Simulation summary

| Formula | Symmetry | Case | Method | Surface energy [J/m²] |
|---|---|---|---|---|
| Ti3Ta3Ru4Cu2 | P-3m1 | (10-10) surface, 11.4 Å film | GGA-PBE | 2.32 |